Relaxed structures from a DFT study of C substituting for Si at the coincidence interface of Si-terminated NiSi2(111) with Si-terminated 3C-SiC(111)

They can include metastable forms and reference structures, such as a clean host or a free molecule. Learned potentials proposed many of the starting structures, and made any amorphous part.

A periodic cell (C53Ni36Si123), relaxed in r2SCAN with the first 53 atoms held:
212
Lattice="11.424 0 0 -5.712 9.8935 0 0 0 22.908" pbc="T T T"
Ni 3.898 2.085 0.01
Ni 7.672 2.325 0.01
Ni 5.577 5.473 0.01
Ni 0.246 2.235 0.47
Ni -3.891 8.561 0.47
Ni 3.656 8.981 0.47
Ni -1.801 5.4 0.63
Ni 1.938 5.625 0.63
Ni -0.126 8.751 0.63
Si 2.005 0.93 0.915
Si 9.618 1.262 0.915
Si 5.524 7.69 0.915
Si 5.745 1.11 0.989
Si 3.809 4.361 0.989
Si 7.593 4.412 0.989
Si 0.129 4.414 1.189
Si -1.945 7.572 1.189
Si 1.827 7.79 1.189
Si -5.708 9.89 19.834
Si 3.042 0.821 20.099
Si 6.178 1.5 20.095
Si 9.194 2.215 20.099
Si 0.776 2.957 20.073
Si 3.931 3.791 20.095
Si 7.038 4.592 20.095
Si -1.379 5.365 20.126
Si 1.758 6.009 20.126
Si 4.911 6.846 20.099
Si -3.531 7.741 20.073
Si -0.368 8.403 20.126
Si 2.766 9.079 20.073
C 9.785 0.465 20.57
C 1.231 1.185 20.57
C 6.131 8.233 20.57
C 4.431 2.074 20.747
C 7.415 2.792 20.747
C -1.005 3.548 20.674
C 2.133 4.172 20.678
C 5.301 5.017 20.747
C -3.157 5.958 20.678
C 0.004 6.592 20.711
C 3.144 7.24 20.674
C -2.128 8.987 20.674
C 1.035 9.646 20.678
Si -5.708 9.89 22.236
Si 5.716 3.294 22.285
Si -1.512 3.404 22.504
Si 1.989 3.573 22.499
Si -3.604 6.383 22.499
Si 3.522 6.873 22.504
Si -1.999 9.499 22.504
Si 1.626 9.821 22.499
Si 0.004 6.592 22.613
Si 3.866 2.194 2.431
Si 7.672 2.257 2.426
Si 5.717 5.512 2.435
Si 0.089 2.232 2.697
Si -3.784 8.776 2.701
Si 3.828 8.846 2.698
Si -1.824 5.502 2.828
Si 1.945 5.564 2.821
Si 0.004 8.789 2.82
Ni 5.8 1.17 3.305
Ni 3.874 4.372 3.335
Ni 2.038 1.127 3.373
Ni 9.525 1.206 3.366
Ni 7.614 4.431 3.362
Ni 5.717 7.636 3.409
Ni 0.082 4.411 3.567
Ni -1.891 7.69 3.585
Ni 1.935 7.755 3.571
Si 0.046 0.028 4.059
Si 5.759 3.32 4.089
Si 3.904 0.033 4.16
Si 7.673 0.067 4.199
Si 1.986 3.311 4.219
Si -1.865 3.354 4.21
Si 3.831 6.596 4.201
Si -3.788 6.607 4.27
Si 0.041 6.619 4.335
Si 5.819 1.158 5.646
Si 2.013 1.163 5.731
Si 9.584 1.163 5.73
Si 3.883 4.444 5.684
Si 7.696 4.475 5.733
Si 5.774 7.725 5.779
Si 0.077 4.441 5.87
Si -1.865 7.739 5.891
Si 1.95 7.757 5.869
Ni 0.083 0.067 6.317
Ni 3.969 0.072 6.438
Ni 5.792 3.34 6.369
Ni 7.662 0.045 6.549
Ni -1.823 3.381 6.529
Ni 3.818 6.63 6.523
Ni 2 3.402 6.571
Ni -3.721 6.632 6.673
Ni 0.048 6.638 6.669
Si 3.922 2.246 7.154
Si 7.686 2.271 7.16
Si 5.749 5.515 7.162
Si 0.101 2.172 7.317
Si -3.731 8.93 7.254
Si 3.953 8.891 7.317
Si 0.071 8.822 7.434
Si -1.819 5.544 7.538
Si 1.937 5.583 7.484
Si 5.85 3.329 8.717
Si 3.973 0.072 8.801
Si 3.849 6.682 8.848
Si 7.668 0.031 8.908
Si -1.692 3.27 8.86
Si 2.076 3.41 8.92
Si 0.008 6.644 9.085
Ni 5.712 5.457 9.341
Si -3.626 6.525 9.268
Ni 3.997 2.279 9.354
Ni 7.726 2.262 9.372
Ni -3.572 8.92 9.462
Ni 0.26 2.185 9.635
Ni 3.92 8.888 9.619
Ni 0.005 8.818 9.794
Ni -1.708 5.292 9.883
Ni 2.013 5.68 9.886
Si 2.314 1.138 10.279
Si 5.846 1.221 10.267
Si 9.556 1.328 10.297
Si 3.949 4.373 10.295
Si 7.565 4.358 10.306
Si -5.547 9.834 10.318
Si 0.258 4.316 10.445
Si 5.484 7.319 10.544
Si 1.989 7.945 10.459
C -4.099 7.642 10.744
Si -0.426 8.403 12.335
Si -1.381 5.308 12.404
Si 1.764 6.036 12.449
Si -3.584 7.617 12.534
Si 2.981 0.803 12.551
Si 6.109 1.476 12.593
Si 9.207 2.156 12.57
Si 0.787 3.1 12.574
Si 3.944 3.829 12.6
Si 7.052 4.525 12.598
Si 2.584 8.991 12.609
Si 4.84 6.84 12.705
Si 5.706 9.858 12.656
C -0.019 6.583 13.021
C -2.222 8.888 13.043
C -3.092 5.847 13.148
C 9.623 0.394 13.198
C 1.248 1.315 13.204
C 4.349 2.032 13.164
C 7.454 2.724 13.17
C -0.978 3.525 13.15
C 2.173 4.297 13.178
C 5.296 5.047 13.219
C 3.067 7.26 13.231
C 0.854 9.601 13.179
C 6.155 8.113 13.295
Si -0.933 3.541 15.043
Si -0.016 6.585 14.98
Si -2.195 8.876 14.99
Si 9.631 0.448 15.087
Si 1.284 1.289 15.08
Si 4.364 2.022 15.075
Si 7.457 2.749 15.08
Si 2.171 4.305 15.077
Si 5.281 5.051 15.112
Si -3.075 5.834 15.053
Si 3.059 7.301 15.1
Si 6.157 8.107 15.131
Si 0.856 9.603 15.067
C -0.494 1.77 15.644
C 0.4 4.814 15.649
C -1.754 7.107 15.638
C -3.934 9.4 15.642
C 4.815 0.24 15.665
C 7.885 0.972 15.692
C 2.61 2.541 15.693
C 5.703 3.27 15.697
C 8.759 4.05 15.679
C 3.508 5.545 15.71
C 6.604 6.326 15.708
C 1.299 7.824 15.673
C 4.375 8.572 15.681
Si -0.485 1.771 17.523
Si 4.396 8.581 17.545
Si -3.93 9.408 17.521
Si 4.822 0.246 17.576
Si 7.898 0.973 17.585
Si 2.607 2.543 17.585
Si 5.707 3.279 17.596
Si 8.771 4.048 17.582
Si 0.402 4.815 17.569
Si 3.515 5.559 17.601
Si 6.615 6.339 17.592
Si -1.748 7.118 17.563
Si 1.315 7.827 17.582
C 5.71 9.885 18.005
C 3.077 0.79 18.187
C 6.141 1.501 18.2
C 9.186 2.26 18.185
C 0.817 3.031 18.165
C 3.949 3.796 18.207
C 7.031 4.553 18.205
C -1.349 5.339 18.203
C 1.746 6.048 18.211
C 4.859 6.814 18.194
C -3.495 7.653 18.167
C -0.421 8.373 18.208
C 2.658 9.077 18.176

A periodic cell (C53Ni36Si123), relaxed in r2SCAN with the first 53 atoms held:
212
Lattice="11.424 0 0 -5.712 9.8935 0 0 0 22.908" pbc="T T T"
Ni 3.898 2.085 0.01
Ni 7.672 2.325 0.01
Ni 5.577 5.473 0.01
Ni 0.246 2.235 0.47
Ni -3.891 8.561 0.47
Ni 3.656 8.981 0.47
Ni -1.801 5.4 0.63
Ni 1.938 5.625 0.63
Ni -0.126 8.751 0.63
Si 2.005 0.93 0.915
Si 9.618 1.262 0.915
Si 5.524 7.69 0.915
Si 5.745 1.11 0.989
Si 3.809 4.361 0.989
Si 7.593 4.412 0.989
Si 0.129 4.414 1.189
Si -1.945 7.572 1.189
Si 1.827 7.79 1.189
Si -5.708 9.89 19.834
Si 3.042 0.821 20.099
Si 6.178 1.5 20.095
Si 9.194 2.215 20.099
Si 0.776 2.957 20.073
Si 3.931 3.791 20.095
Si 7.038 4.592 20.095
Si -1.379 5.365 20.126
Si 1.758 6.009 20.126
Si 4.911 6.846 20.099
Si -3.531 7.741 20.073
Si -0.368 8.403 20.126
Si 2.766 9.079 20.073
C 9.785 0.465 20.57
C 1.231 1.185 20.57
C 6.131 8.233 20.57
C 4.431 2.074 20.747
C 7.415 2.792 20.747
C -1.005 3.548 20.674
C 2.133 4.172 20.678
C 5.301 5.017 20.747
C -3.157 5.958 20.678
C 0.004 6.592 20.711
C 3.144 7.24 20.674
C -2.128 8.987 20.674
C 1.035 9.646 20.678
Si -5.708 9.89 22.236
Si 5.716 3.294 22.285
Si -1.512 3.404 22.504
Si 1.989 3.573 22.499
Si -3.604 6.383 22.499
Si 3.522 6.873 22.504
Si -1.999 9.499 22.504
Si 1.626 9.821 22.499
Si 0.004 6.592 22.613
Si 3.803 2.172 2.439
Si 7.595 2.224 2.438
Si 5.654 5.492 2.422
Si 0.015 2.198 2.701
Si -3.857 8.749 2.701
Si 3.749 8.82 2.703
Si -1.915 5.485 2.832
Si 1.874 5.535 2.83
Si -0.077 8.776 2.833
Ni 3.808 4.358 3.345
Ni 7.509 4.393 3.344
Ni 1.963 1.091 3.401
Ni 5.695 1.145 3.371
Ni 9.441 1.165 3.368
Ni 5.632 7.606 3.385
Ni -0.006 4.385 3.552
Ni -1.973 7.677 3.61
Ni 1.858 7.721 3.573
Si 5.673 9.878 4.07
Si 7.567 0.034 4.225
Si 1.911 3.28 4.208
Si 5.66 3.291 4.168
Si 9.458 3.318 4.171
Si 3.753 6.574 4.228
Si 7.535 6.566 4.24
Si -0.04 6.591 4.333
Si -1.917 9.886 4.268
Si 5.611 1.102 5.747
Si 9.432 1.097 5.734
Si 3.76 4.407 5.703
Si 7.515 4.377 5.694
Si 1.872 1.089 5.773
Si -0.041 4.378 5.846
Si 5.658 7.662 5.765
Si -1.989 7.693 5.92
Si 1.846 7.715 5.878
Ni 5.638 9.873 6.327
Ni 1.887 3.343 6.528
Ni 5.612 3.29 6.495
Ni 9.442 3.324 6.465
Ni 7.582 6.528 6.595
Ni 3.72 6.6 6.565
Ni 1.775 9.89 6.566
Ni -0.05 6.576 6.665
Ni -1.966 9.864 6.656
Si -0.053 2.123 7.24
Si 7.544 2.218 7.185
Si 5.62 5.479 7.237
Si 3.722 2.169 7.319
Si -1.94 5.457 7.445
Si -3.975 8.816 7.405
Si 3.792 8.875 7.39
Si 1.858 5.492 7.455
Si -0.098 8.766 7.484
Si 9.392 3.289 8.81
Si 7.433 0.028 8.916
Si 1.848 3.306 8.896
Si 5.524 3.277 8.852
Si 7.56 6.467 8.939
Si 3.71 6.708 8.909
Si -0.057 6.566 9.011
Si -2.064 9.81 9.122
Ni -0.132 2.294 9.44
Ni 7.468 2.256 9.389
Ni 5.568 5.478 9.455
Ni 3.664 2.114 9.573
Ni -3.905 8.579 9.684
Ni 3.587 8.917 9.699
Ni 1.889 5.621 9.835
Ni -1.827 5.335 9.857
Ni -0.207 8.723 9.891
Si 5.682 1.167 10.295
Si 9.422 1.297 10.254
Si 3.755 4.311 10.309
Si 7.462 4.368 10.277
Si 5.461 7.686 10.294
Si 0.669 0.463 10.377
Si 1.802 7.827 10.441
Si 0.161 4.248 10.462
Si -2.095 7.491 10.456
C 2.568 0.638 10.598
Si -1.338 5.294 12.437
Si 1.807 6.069 12.44
Si -0.394 8.39 12.43
Si 3.034 0.76 12.461
Si 9.233 2.175 12.539
Si 4.96 6.889 12.542
Si 2.679 9.024 12.521
Si 0.065 0.019 12.597
Si 6.135 1.482 12.58
Si 0.835 3.126 12.58
Si 3.964 3.838 12.59
Si 7.086 4.534 12.59
Si -3.369 7.623 12.573
C 0.019 6.578 13.047
C 4.373 2.032 13.135
C 3.165 7.293 13.145
C 0.928 9.606 13.146
C 9.694 0.422 13.167
C 1.336 1.342 13.175
C 7.483 2.732 13.155
C -0.94 3.52 13.161
C 2.204 4.333 13.182
C 5.335 5.082 13.157
C -3.038 5.821 13.173
C 6.28 8.136 13.179
C -2.122 8.934 13.164
Si -0.9 3.543 15.049
Si 0.018 6.585 14.999
Si 3.121 7.318 15.04
Si -2.143 8.903 15.044
Si 9.685 0.464 15.057
Si 1.339 1.305 15.056
Si 4.394 2.03 15.055
Si 7.488 2.758 15.067
Si 2.204 4.323 15.076
Si 5.313 5.077 15.069
Si -3.038 5.831 15.071
Si 6.224 8.119 15.063
Si 0.912 9.611 15.052
C -0.445 1.776 15.632
C 1.35 7.83 15.647
C 4.434 8.582 15.634
C -3.897 9.415 15.637
C 4.873 0.259 15.675
C 7.931 0.981 15.675
C 2.648 2.557 15.689
C 5.73 3.289 15.67
C 8.791 4.049 15.686
C 0.43 4.818 15.657
C 3.544 5.566 15.685
C 6.637 6.342 15.683
C -1.719 7.113 15.657
Si -0.458 1.774 17.515
Si 4.427 8.585 17.517
Si -3.914 9.415 17.517
Si 4.855 0.259 17.579
Si 7.925 0.979 17.574
Si 2.631 2.55 17.58
Si 5.725 3.291 17.581
Si 8.791 4.049 17.585
Si 0.423 4.817 17.574
Si 3.538 5.571 17.585
Si 6.632 6.351 17.579
Si -1.726 7.121 17.573
Si 1.346 7.832 17.568
C -5.696 9.888 18.002
C 3.098 0.795 18.183
C 6.166 1.513 18.197
C 9.208 2.262 18.181
C 0.837 3.033 18.165
C 3.966 3.806 18.201
C 7.046 4.561 18.198
C -1.332 5.341 18.208
C 1.766 6.053 18.206
C 4.877 6.823 18.184
C -3.479 7.659 18.165
C -0.396 8.378 18.205
C 2.684 9.081 18.162

A periodic cell (C53Ni36Si123), relaxed in r2SCAN with the first 53 atoms held:
212
Lattice="11.424 0 0 -5.712 9.8935 0 0 0 22.908" pbc="T T T"
Ni 3.898 2.085 0.01
Ni 7.672 2.325 0.01
Ni 5.577 5.473 0.01
Ni 0.246 2.235 0.47
Ni -3.891 8.561 0.47
Ni 3.656 8.981 0.47
Ni -1.801 5.4 0.63
Ni 1.938 5.625 0.63
Ni -0.126 8.751 0.63
Si 2.005 0.93 0.915
Si 9.618 1.262 0.915
Si 5.524 7.69 0.915
Si 5.745 1.11 0.989
Si 3.809 4.361 0.989
Si 7.593 4.412 0.989
Si 0.129 4.414 1.189
Si -1.945 7.572 1.189
Si 1.827 7.79 1.189
Si -5.708 9.89 19.834
Si 3.042 0.821 20.099
Si 6.178 1.5 20.095
Si 9.194 2.215 20.099
Si 0.776 2.957 20.073
Si 3.931 3.791 20.095
Si 7.038 4.592 20.095
Si -1.379 5.365 20.126
Si 1.758 6.009 20.126
Si 4.911 6.846 20.099
Si -3.531 7.741 20.073
Si -0.368 8.403 20.126
Si 2.766 9.079 20.073
C 9.785 0.465 20.57
C 1.231 1.185 20.57
C 6.131 8.233 20.57
C 4.431 2.074 20.747
C 7.415 2.792 20.747
C -1.005 3.548 20.674
C 2.133 4.172 20.678
C 5.301 5.017 20.747
C -3.157 5.958 20.678
C 0.004 6.592 20.711
C 3.144 7.24 20.674
C -2.128 8.987 20.674
C 1.035 9.646 20.678
Si -5.708 9.89 22.236
Si 5.716 3.294 22.285
Si -1.512 3.404 22.504
Si 1.989 3.573 22.499
Si -3.604 6.383 22.499
Si 3.522 6.873 22.504
Si -1.999 9.499 22.504
Si 1.626 9.821 22.499
Si 0.004 6.592 22.613
Si 3.826 2.216 2.437
Si 7.614 2.268 2.435
Si 5.677 5.54 2.439
Si 0.034 2.26 2.704
Si -3.837 8.818 2.695
Si 3.759 8.9 2.69
Si -1.877 5.522 2.829
Si 1.9 5.59 2.828
Si -0.047 8.832 2.823
Ni 1.984 1.161 3.393
Ni 5.725 1.194 3.365
Ni 9.46 1.234 3.384
Ni 3.837 4.408 3.355
Ni 7.559 4.441 3.36
Ni 5.632 7.703 3.363
Ni 0.026 4.444 3.581
Ni -1.946 7.728 3.554
Ni 1.889 7.794 3.559
Si -0.015 0.083 4.095
Si 3.815 0.052 4.226
Si 7.601 0.101 4.232
Si 1.937 3.349 4.238
Si 5.702 3.349 4.151
Si -1.913 3.375 4.225
Si 3.774 6.641 4.208
Si 7.541 6.646 4.164
Si -0.009 6.662 4.306
Si 5.673 1.2 5.722
Si 3.813 4.5 5.706
Si 7.601 4.479 5.71
Si 5.646 7.812 5.719
Si 1.901 1.23 5.77
Si 9.47 1.219 5.757
Si -1.96 7.787 5.843
Si 0.013 4.468 5.883
Si 1.865 7.824 5.853
Ni -0.029 0.153 6.381
Ni 5.703 3.396 6.464
Ni 3.734 6.709 6.544
Ni 7.55 6.688 6.467
Ni 3.778 0.061 6.568
Ni 7.524 0.093 6.583
Ni -1.891 3.406 6.562
Ni 1.941 3.466 6.588
Ni -0.025 6.698 6.624
Si 3.815 2.283 7.224
Si 7.607 2.318 7.225
Si 5.652 5.593 7.182
Si -1.977 5.615 7.271
Si -3.959 8.922 7.344
Si 3.847 8.98 7.336
Si 0.05 2.273 7.504
Si 1.865 5.651 7.474
Si -0.064 8.889 7.463
Si 5.728 3.403 8.819
Si 7.445 6.748 8.815
Si 3.655 0.054 8.927
Si 7.559 0.165 8.927
Si -1.812 3.474 8.922
Si 2.012 3.553 8.938
Si 3.707 6.861 8.882
Si -0.092 6.745 8.962
Ni 3.872 2.272 9.434
Ni 7.668 2.368 9.442
Ni 5.568 5.608 9.398
Ni -2.074 5.692 9.508
Ni 3.844 9.14 9.647
Ni -4.134 8.949 9.668
Ni 0.224 2.64 9.883
Ni 1.872 5.841 9.916
Ni -0.225 8.844 9.884
Si 7.463 4.534 10.241
Si 2.008 1.218 10.339
Si 5.769 1.275 10.281
Si 9.699 1.457 10.307
Si 3.824 4.45 10.296
Si -0.152 4.766 10.439
Si 5.438 7.601 10.436
Si -2.278 7.78 10.382
Si 1.91 8.1 10.434
C 5.574 9.464 10.662
Si 1.785 6.019 12.413
Si -0.416 8.404 12.444
Si 0.782 2.95 12.451
Si -1.228 5.253 12.541
Si 5.692 9.778 12.534
Si 2.993 0.79 12.552
Si 6.125 1.483 12.59
Si 9.231 2.141 12.557
Si 3.949 3.817 12.567
Si 7.103 4.521 12.572
Si 4.927 6.825 12.62
Si -3.379 7.601 12.58
Si 2.598 8.991 12.587
C 2.146 4.244 13.102
C 0.038 6.604 13.094
C 9.649 0.364 13.173
C 1.235 1.216 13.178
C 4.359 2.031 13.158
C 7.481 2.723 13.157
C -0.92 3.46 13.174
C 5.333 5.04 13.169
C -2.991 5.798 13.151
C 3.122 7.246 13.167
C 6.261 8.072 13.209
C -2.15 8.928 13.164
C 0.879 9.61 13.189
Si 2.167 4.272 15.027
Si 0.021 6.586 15.021
Si 9.66 0.427 15.061
Si 1.287 1.242 15.059
Si 4.378 2.015 15.069
Si 7.482 2.743 15.071
Si -0.896 3.504 15.053
Si 5.304 5.041 15.076
Si -3.03 5.808 15.066
Si 3.096 7.283 15.055
Si 6.213 8.08 15.081
Si -2.162 8.888 15.057
Si 0.882 9.603 15.08
C -0.472 1.739 15.649
C 4.418 8.547 15.642
C 4.848 0.246 15.692
C 7.915 0.965 15.683
C 2.612 2.515 15.665
C 5.722 3.265 15.682
C 8.791 4.027 15.682
C 0.422 4.798 15.651
C 3.521 5.521 15.666
C 6.635 6.307 15.684
C -1.726 7.1 15.662
C 1.341 7.822 15.674
C -3.916 9.377 15.653
Si -0.471 1.754 17.523
Si 4.418 8.566 17.522
Si -3.924 9.395 17.527
Si 4.841 0.249 17.589
Si 7.917 0.968 17.58
Si 2.612 2.531 17.57
Si 5.719 3.276 17.587
Si 8.788 4.036 17.585
Si 0.419 4.803 17.57
Si 3.524 5.545 17.575
Si 6.628 6.33 17.58
Si -1.733 7.11 17.577
Si 1.34 7.823 17.582
C 5.719 9.871 18.006
C 3.086 0.783 18.185
C 6.158 1.501 18.201
C 9.2 2.251 18.186
C 0.827 3.02 18.163
C 3.955 3.787 18.195
C 7.043 4.547 18.201
C -1.335 5.331 18.206
C 1.76 6.04 18.206
C 4.869 6.802 18.179
C -3.485 7.643 18.169
C -0.404 8.37 18.21
C 2.68 9.072 18.169

A periodic cell (C53Ni36Si123), relaxed in r2SCAN with the first 53 atoms held:
212
Lattice="11.424 0 0 -5.712 9.8935 0 0 0 22.908" pbc="T T T"
Ni 3.898 2.085 0.01
Ni 7.672 2.325 0.01
Ni 5.577 5.473 0.01
Ni 0.246 2.235 0.47
Ni -3.891 8.561 0.47
Ni 3.656 8.981 0.47
Ni -1.801 5.4 0.63
Ni 1.938 5.625 0.63
Ni -0.126 8.751 0.63
Si 2.005 0.93 0.915
Si 9.618 1.262 0.915
Si 5.524 7.69 0.915
Si 5.745 1.11 0.989
Si 3.809 4.361 0.989
Si 7.593 4.412 0.989
Si 0.129 4.414 1.189
Si -1.945 7.572 1.189
Si 1.827 7.79 1.189
Si -5.708 9.89 19.834
Si 3.042 0.821 20.099
Si 6.178 1.5 20.095
Si 9.194 2.215 20.099
Si 0.776 2.957 20.073
Si 3.931 3.791 20.095
Si 7.038 4.592 20.095
Si -1.379 5.365 20.126
Si 1.758 6.009 20.126
Si 4.911 6.846 20.099
Si -3.531 7.741 20.073
Si -0.368 8.403 20.126
Si 2.766 9.079 20.073
C 9.785 0.465 20.57
C 1.231 1.185 20.57
C 6.131 8.233 20.57
C 4.431 2.074 20.747
C 7.415 2.792 20.747
C -1.005 3.548 20.674
C 2.133 4.172 20.678
C 5.301 5.017 20.747
C -3.157 5.958 20.678
C 0.004 6.592 20.711
C 3.144 7.24 20.674
C -2.128 8.987 20.674
C 1.035 9.646 20.678
Si -5.708 9.89 22.236
Si 5.716 3.294 22.285
Si -1.512 3.404 22.504
Si 1.989 3.573 22.499
Si -3.604 6.383 22.499
Si 3.522 6.873 22.504
Si -1.999 9.499 22.504
Si 1.626 9.821 22.499
Si 0.004 6.592 22.613
Si 3.811 2.145 2.44
Si 7.616 2.199 2.436
Si 5.675 5.462 2.43
Si 0.027 2.155 2.7
Si -3.842 8.703 2.692
Si 3.761 8.804 2.704
Si -1.87 5.429 2.826
Si 1.903 5.522 2.83
Si -0.044 8.744 2.829
Ni 7.551 4.356 3.35
Ni 1.973 1.026 3.375
Ni 5.716 1.112 3.35
Ni 9.453 1.141 3.41
Ni 3.828 4.322 3.357
Ni 5.652 7.579 3.37
Ni 0.046 4.336 3.561
Ni -1.946 7.631 3.553
Ni 1.882 7.713 3.602
Si 5.703 3.254 4.14
Si 5.682 9.84 4.088
Si 1.945 3.202 4.195
Si 9.505 3.287 4.214
Si 3.776 6.548 4.212
Si 7.565 6.531 4.205
Si -1.888 9.838 4.223
Si 7.579 0.014 4.275
Si -0.015 6.557 4.306
Si 1.89 0.982 5.738
Si 5.66 1.053 5.713
Si 3.805 4.349 5.706
Si 7.593 4.321 5.702
Si 5.66 7.616 5.739
Si 9.432 1.066 5.801
Si 0.048 4.294 5.846
Si -1.933 7.611 5.849
Si 1.87 7.729 5.918
Ni 5.688 3.24 6.447
Ni 5.627 9.814 6.363
Ni 1.971 3.176 6.526
Ni -1.888 3.298 6.541
Ni 7.619 6.487 6.534
Ni 3.738 6.565 6.537
Ni -0.018 6.531 6.616
Ni -1.919 9.772 6.56
Ni 1.763 9.893 6.649
Si 5.655 5.426 7.158
Si 0.016 2.047 7.29
Si 3.869 2.068 7.278
Si 7.606 2.204 7.258
Si 1.889 5.375 7.268
Si -3.95 8.736 7.292
Si -1.911 5.44 7.439
Si 3.725 8.838 7.485
Si -0.04 8.706 7.555
Si 5.71 3.245 8.826
Si 2.075 3.066 8.885
Si -1.789 3.239 8.873
Si 0.014 6.388 8.933
Si 7.555 6.443 8.867
Si 3.652 6.663 8.881
Si -2.026 9.59 8.91
Si 7.087 0.132 9.395
Ni 5.568 5.432 9.358
Ni 4.092 1.891 9.528
Ni 7.632 2.367 9.468
Ni 1.949 5.279 9.512
Ni 0.14 2.05 9.572
Ni -4.069 8.599 9.566
Ni -1.819 5.345 9.874
Ni -0.291 8.407 9.933
Ni 3.369 8.913 9.981
Si 3.86 4.167 10.237
Si 2.155 0.913 10.293
Si 7.464 4.456 10.303
Si 5.369 7.453 10.344
Si 9.402 1.329 10.358
C 6.014 1.433 10.387
Si 0.163 4.17 10.385
Si 5.594 9.814 10.351
Si 1.724 7.411 10.455
Si -2.295 7.509 10.483
Si 6.132 1.511 12.346
Si -1.357 5.321 12.446
Si -0.423 8.393 12.396
Si 1.777 6.187 12.539
Si 2.725 9.084 12.484
Si 3.008 0.829 12.552
Si 9.232 2.196 12.594
Si 0.805 3.157 12.565
Si 3.955 3.866 12.559
Si 7.072 4.562 12.604
Si 4.933 6.899 12.612
Si -3.408 7.636 12.613
Si 0.018 0.018 12.665
C 0.921 9.641 13.034
C 4.393 2.059 13.081
C 7.458 2.745 13.12
C 2.187 4.383 13.141
C -0.028 6.607 13.098
C 9.68 0.458 13.247
C 1.281 1.367 13.189
C -0.951 3.557 13.167
C 5.314 5.097 13.17
C -3.056 5.841 13.204
C 3.159 7.354 13.198
C 6.254 8.147 13.224
C -2.153 8.966 13.154
Si 4.407 2.046 15.021
Si 7.467 2.768 15.044
Si -0.008 6.607 15.019
Si -2.159 8.924 15.044
Si 0.902 9.639 14.99
Si 9.668 0.485 15.101
Si 1.311 1.325 15.073
Si -0.909 3.566 15.061
Si 2.193 4.348 15.059
Si 5.296 5.089 15.079
Si -3.053 5.843 15.089
Si 3.111 7.354 15.07
Si 6.209 8.132 15.097
C 4.869 0.277 15.65
C 1.331 7.86 15.638
C -3.91 9.433 15.646
C 7.908 0.998 15.672
C -0.46 1.801 15.656
C 2.646 2.573 15.66
C 5.721 3.302 15.666
C 8.775 4.057 15.684
C 0.423 4.836 15.661
C 3.53 5.585 15.687
C 6.622 6.351 15.698
C -1.74 7.134 15.671
C 4.426 8.603 15.67
Si -0.465 1.788 17.53
Si 4.421 8.597 17.537
Si -3.919 9.427 17.524
Si 4.853 0.27 17.566
Si 7.909 0.989 17.572
Si 2.63 2.561 17.568
Si 5.719 3.298 17.578
Si 8.781 4.054 17.585
Si 0.419 4.827 17.575
Si 3.528 5.58 17.587
Si 6.623 6.356 17.588
Si -1.737 7.133 17.579
Si 1.335 7.852 17.564
C 0.013 0.007 18.009
C 3.096 0.805 18.176
C 6.157 1.521 18.196
C 9.198 2.268 18.184
C 0.837 3.043 18.165
C 3.961 3.814 18.197
C 7.04 4.566 18.2
C -1.338 5.347 18.206
C 1.758 6.066 18.204
C 4.87 6.829 18.191
C -3.488 7.667 18.17
C -0.405 8.39 18.203
C 2.676 9.092 18.165
